Calculated properties

fluorine interstitial in the subsurface region of Ru(0001), least tightly bound of 3 adsorbed F per cell (5.2 per nm²), incorporated at its most favorable site 2.15 to 4.3 Å into the slab, with the others kept on the surface by rev-vdW-DF2 (remark: metastable, as a structure with a displaced host atom lies lower) → Δz of F from the topmost clean-surface atoms (positive outward) -3.35 Å, shortest d(F–Ru) 2.04 Å, distance from F to its nearest F neighbor in the adlayer 6.94 Å, Bader effective charge of F -0.72 e
ferroelectric Pca2_1 Hf0.5Zr0.5O2(001) film sandwiched between W(110) electrodes under short-circuit conditions, thickness 8 cation layers, ordered alloy, bcc-W strained to the film's in-plane lattice, single domain, abrupt interfaces, cubic fluorite as the polarization reference, top interface enriched by 1/2 O per outermost cation, polarization pointing up by PBEsol on r²SCAN+rVV10 geometries (remark: not checked against measurements) → E_⊥ in the film (normal to the film plane, negative if opposing P) -0.2 MV/cm
S in place of one Ni atom 1.6 Å below the Ni/Si-terminated NiSi(010) surface, axes b < a < c by r²SCAN+rVV10 on rescaled rev-vdW-DF2 geometries (remark: the same calculation in rev-vdW-DF2 missed its lab check on pure metals; metastable, as the impurity lies over 1 eV lower away from the site) → substitution energy with S referenced to gas-phase H2S minus H2 and Ni to ferromagnetic bulk Ni 2.80 eV, ΔE_seg (this site minus the equivalent site at 5.0 Å depth) -0.75 eV
bilayer of GaSe-type Ga2SSe (S-Ga-Ga-Se from the bottom) on PtSe2 midway between AbC AbbA and AbC BccB stacking, site letters run upward, cations lowercase and anions uppercase, layers constrained to equal in-plane lattice constants by HSE06-D3(BJ) on r²SCAN+rVV10 geometries (remark: not checked against measurements) → potential step (top vacuum minus bottom vacuum) 290.6 mV
BAs (F-43m) with S replacing 1.56% of the As atoms (5.7×10²⁰ cm⁻³), without spin-orbit coupling, periodic arrangement of neutral dopant atoms, undoped bulk r2SCAN cell dimensions by DFT-r2SCAN (remark: not checked against measurements) → penetration of the Fermi level into the conduction band of the impurity-free host with as many electrons in a uniform positive background 0.199 eV
CdTe, tellurium self-interstitial, q = +2 by DFT-r2SCAN (remark: such values missed their lab check, which had only other elements; metastable, as the same atoms form a lower defect) → initial-state Te 3d core-level binding energy shift relative to the pristine crystal for an atom 4.0 Å from the defect center 0.50 eV, initial-state Cd 3d core-level binding energy shift relative to the pristine crystal for an atom 4.1 Å from the defect center 0.46 eV, mean initial-state Cd 3d binding energy shift of 2 atoms at 4.2 Å from the defect centre, relative to the pristine crystal 0.49 eV, mean initial-state Te 3d binding energy shift of 2 atoms at 4.5 Å from the defect centre, relative to the pristine crystal 0.58 eV, initial-state Cd 3d core-level binding energy shift relative to the pristine crystal for an atom 4.5 Å from the defect center 0.51 eV, initial-state Te 3d core-level binding energy shift relative to the pristine crystal for an atom 4.7 Å from the defect center 0.54 eV
Ni_1 on Pd(111) by transition-state theory on r²SCAN+rVV10 with PBEsol's prefactor (remark: this method missed its lab check on barriers; the slab's magnetism may be an artefact; only a scale, as the barrier is under 3 kT) → single-path hopping rate in the most favourable direction at 400 °C 1.4e+11 s⁻¹
Re-doped 2H-MoS2 (P63/mmc) with 4.17% of Mo sites substituted (7.7×10²⁰ cm⁻³), layered crystal in bulk form, neutral dopant superlattice, r2SCAN+rVV10 cell parameters of the undoped host, SOC excluded by r²SCAN on r²SCAN+rVV10 geometries (remark: not checked against measurements) → rms electron–impurity matrix element times supercell volume at momentum transfer 1.32 Å⁻¹, 0.00 eV from the band edge 93 eV Å³
β-Si3N4(0001) with 6.0 OH and 6.0 NH per nm², reaction O-H* + WF6 → O-WF5* + HF (first ligand exchange), 1.50 nm² cell by transition-state theory on HSE06-D3(BJ)//r²SCAN+rVV10 (remark: r2SCAN+rVV10 missed its lab check on barriers; a lower path may exist; other bonds change too) → decadic logarithm of the unimolecular rate constant (s⁻¹) for reaction of the adsorbed complex at 100 °C -1.3, decadic logarithm of the unimolecular rate constant (s⁻¹) for reaction of the adsorbed complex at 200 °C 1.7, decadic logarithm of the unimolecular rate constant (s⁻¹) for reaction of the adsorbed complex at 300 °C 3.7, decadic logarithm of the unimolecular rate constant (s⁻¹) for reaction of the adsorbed complex at 400 °C 5.1
HCHO* → CH2* + O* on Rh(111) precovered with 1.3 hfac nm⁻², 1.57 nm² cell, hfac: hexafluoroacetylacetonate by RPBE//rev-vdW-DF2 → activation energy from the adsorbed reactant 1.10 eV, E_a,rev (from separately adsorbed products) 1.21 eV
tetragonal perovskite TiBaO3, barium-site cadmium by r²SCAN with HSE06 band edges (remark: the perfect host is probably unstable at 0 K; the carriers may be the host's own; a charge may not be stable; the host's gap is unsure; the carriers probably lie mostly on the host's atoms) → charge-state transition level (2+/0) referenced to the VBM 0.54 eV, charge-state transition level (2+/0) under the CBM 2.76 eV
an O vacancy with added F near the interface of amorphous ZrO2 on amorphous Al2O3, 0.1 Å into the amorphous Al2O3 from interface 1 by TASK (remark: one site in one model; one charge is only metastable; the glass itself may hold the carrier; the same calculation in HSE06 missed its lab check) → E_t − E_v (+2/+1), a-ZrO2 -0.25 eV
gas-phase dissociative ionization e⁻ + ScCl2(NEt2) → ScCl(NEt2)⁺ + Cl + 2 e⁻ by ωB97M-V//ωB97X-D3(BJ) (remark: not checked against measurements) → thermodynamic energy threshold E_thr at 0 K 11.04 eV
NH3 adsorbed on a (110) molybdenum surface already carrying 2.3 acetylacetonate groups per square nanometer, 1.75 nm² cell, acac: acetylacetonate by RPBE//rev-vdW-DF2 (remark: the same calculation in rev-vdW-DF2 missed its lab check on clean surfaces; the layer has a lower arrangement that the search missed; the clean surface's cell may differ in width) → ΔE_ads relative to the clean surface (positive = weaker adsorption) 0.26 eV
monoclinic ZrO2, complex of zirconium-site hafnium and zirconium-site titanium, charge -1, spin 1/2, about C1 symmetry, nucleus: Hf with 7 O at 2.07 to 2.26 Å, part of the defect, 3.43 Å from the atom with the most spin by DFT-HSE06 → atomic spin population (Voronoi partitioning) 0.000 electrons
gas-phase dissociative electron attachment e⁻ + GaMe3(py) → GaMe2(py)⁻ + CH3, py: pyridine by ωB97M-V//ωB97X-D3(BJ) (remark: not checked against measurements; a ground state's spin is unsure; spin-contaminated) → thermodynamic energy threshold E_thr at 0 K 2.70 eV